Simulation summary

Crystal & Space group & Case & Functional & Heat of solution of antimony on the palladium sublattice [eV] & Pd-site substitutional solution enthalpy of Sb at solute saturation [eV] & Relaxation volume of Sb on the Pd site [Å3] & Solute–vacancy binding energy of Sb substituting for Pd [eV] \\
\hline
orthorhombic palladium boride Pd2B & Pnnm, No. 58 & Sb at infinite dilution & DFT-r2SCAN & 2.45 & 2.99 & 9.8 & 1.65 \\